Computed values

(001) tetragonal NiCu8 surface [I4/mmm], thickness t = 7.1 Å by r2SCAN+rVV10 → surface energy σ 2.2 J/m2
(100) tetragonal MnFe3 surface [I4/mmm], thickness t = 6.9 Å by PET-OMat-S (machine-learned potential) → surface energy σ 2.5 J/m2